According to DFT (r2SCAN), Li replacing In in bixbyite diindium trioxide (Ia-3) (charge state -2, at the In site coordinated by 6 O at 2.13–2.23 Å) (remark: such values missed their lab check, which had only other elements) has an initial-state In 3d binding-energy shift from the perfect crystal (mean over 2 atoms 3.3 Å from the defect's centre) of -0.85 eV, an initial-state In 3d binding-energy shift from the perfect crystal (mean over 4 atoms 3.4 Å from the defect's centre) of -0.86 eV and an initial-state In 3d binding-energy shift from the perfect crystal (mean over 3 atoms 3.7 Å from the defect's centre) of -0.65 eV.
According to r²SCAN ΔSCF on r²SCAN+rVV10 geometries, an O atom (in CH2O2; bonded to C, and to Si of the surface; accepting an H bond from O) of reacted HCOOH (turned into C2H5O2 (with CH3 from the slab, on Si)) on α-cristobalite SiO2(101) with 2.4 OSiMe3 and 2.4 OH per nm² (coverage 0.61 per nm²) (remark: not checked against measurements; one of several forms of this termination; other products may be lower) has a core-level O 1s binding-energy shift (relative to O bonded to C in gaseous HCOOH) of -1.87 eV, an initial-state part of the O 1s shift (relative to O bonded to C in gaseous HCOOH) of -0.20 eV and a final-state (screening) part of the O 1s shift (relative to O bonded to C in gaseous HCOOH) of -1.67 eV.
At the r²SCAN with semicore states level, a Ga atom (bonded to 5 O at 1.86 to 2.06 Å) in a-InGaZnO4 (cooling rate 3 K/ps) (defect-free quenched configuration #7) (remark: such values missed their lab check; a learned potential made the glass) shows a quadrupole coupling C_Q of ⁷¹Ga of -11.4 MHz.
According to DFT-LDA, polar Pca2₁ ZrO2 containing Gd on 12.5% of cation sites together with compensating O-site vacancies on 3.12% of O sites (film orientation (001), 0% biaxial strain, Zr28Gd4O62 simulation cell, one quasi-random structure) (remark: not checked against measurements; a more distorted form of the stress-free polar phase is lower) has a mean static permittivity (at fixed strain) of 31.6, a static permittivity normal to the film (at fixed strain) of 47.1, a mean optical permittivity of 5.30, a static permittivity along the long axis a (at fixed strain) of 20.8, a static permittivity along b (at fixed strain) of 27.0 and a static permittivity along the polar axis c (at fixed strain) of 47.1.